DFT results

We ran r²SCAN on Sc$_{8}$ReAu$_{2}$ (C2/m, #12) and found that its atomic volume is 21.3 A^3/atom. We ran r²SCAN on the Y$_{16}$Zn$_{7}$CrS$_{32}$(111) surface (P$\bar{4}$3m, #215) and found that its γ$_{surf}$ is 0.72 J/m^2. We ran HSE on Sr$_{5}$Ga$_{6}$O$_{14}$ (P2$_{1}$/c, #14) and found that its theoretical smallest direct band-gap energy E$_{g}$,dir is 4.76 eV, its theoretical fundamental gap including spin–orbit effects is 4.76 eV, its density is 4.90 g/cm3 and its energy relative to competing phases is 10 meV/atom. We ran r²SCAN on SrFe$_{2}$O$_{6}$ (P$\bar{3}$1m, #162) and found that its density is 4.44 g/cm3, its energy relative to competing phases is -36 meV/atom and its atomization energy per atom is 4.91 eV/atom.